Calculations on GaScAlN2P (No. 8) with r2SCAN yield a mean distance from Al to its nearest neighbour of 1.848 Å and a mean distance from Sc to its nearest neighbour of 2.127 Å. Calculations on GaAl2N2P (No. 8) with r2SCAN yield a mean distance from Al to its nearest neighbour of 1.910 Å.